Computed values

substitutional Bi at the Σ7 (321)[1̄11] symmetric tilt grain boundary in fcc Au, 1 Bi per 0.32 nm² of GB, tension ⊥ GB, 0 K, fixed lateral cell, 44-site bicrystal, min. lateral size 5.1 Å, GB–GB distance 12 Å by r²SCAN (remark: not checked against measurements; the boundary with Bi rearranged before its highest stress) → relative change in theoretical tensile strength from the clean GB -33.6 %
Σ9 (221) symmetric tilt boundary about [11̄0] in fcc Cu, with Pb on a Cu site, 1 Pb per 0.39 nm² of GB, tension ⊥ GB, 0 K, fixed lateral cell, 80-site bicrystal, min. lateral size 5.1 Å, GB–GB distance 12 Å by GGA-PBEsol (remark: not checked against measurements; the boundary with Pb gave way in part first, so it may depend much on the loading steps) → relative change in theoretical tensile strength from the clean GB -11.0 %